| Compound | Symmetry | System | Theory | Remark | Result |
|---|---|---|---|---|---|
| Pd6AgAlGa | Fmm2, No. 42 | - | r²SCAN | - | DOS near EF (about ±0.4 eV) 0.338 states/eV per atom; polycrystalline shear modulus in the Voigt-Reuss-Hill approximation 45.56 GPa; modulus of elasticity (Hill average) 125.0 GPa; Pd6AgAl2–Pd6AgGa2 mixing energy (Fmmm endmembers as reference) 0.613 meV/atom; Poisson's ratio (Voigt–Reuss–Hill average) 0.371; longitudinal sound velocity vl (polycrystalline) 4.615 km/s |
| NbIr8 | I4/mmm, No. 139 | (110) face, t_film = 5.8 Å | HSE06 | - | calculated bandgap energy 0.0 eV |
| ZrFeNi3Pd | R3m, No. 160 | - | PET-OMat-S (machine-learned potential) | - | polycrystalline shear modulus in the Voigt-Reuss-Hill approximation 73.51 GPa; modulus of elasticity (Hill average) 190.4 GPa; largest normal-mode wavenumber at the simulation cell's Brillouin-zone center 371.6 cm^-1; Poisson's ratio (Voigt–Reuss–Hill average) 0.295; longitudinal sound velocity vl (polycrystalline) 5.408 km/s; aggregate shear-wave velocity VS 2.915 km/s |
| TiSi2 | C2/c, No. 15 | molybdenum substitutional on silicon (Mo_Si) (12-fold site), 1/20 substitution | HSE06 | doubtful: it includes the strain energy of another functional's geometry | ΔE_sub 1.3 eV |
| Mo3IrPt2 | P2/m, No. 10 | (100) face, t_film = 14.6 Å | HSE06 | doubtful: it includes the strain energy of another functional's geometry | surface formation energy 2.7 J/m² |
| Mn2NiO8 | - | ruthenium substitutional on manganese (Ru_Mn) in a sheet, 1/6 substitution | PBEsol | - | total magnetization of the cell 5 Bohr magnetons; largest local spin magnetic moment μ_spin 1.117 Bohr magnetons |
| Zr4GaGe7 | C2 | Pb substituting for Ga, 1 in 4 | r²SCAN | - | ΔE_sub 1.1 eV |
| K2SrSnBr6 | R3, No. 146 | neutral missing bromine atom (V_Br) (site 2 of 2), supercell of 30 atoms | HSE06 | - | mean outward NN displacement Δr around the defect 0.014 Å; maximum atomic displacement in the host lattice 0.478 Å |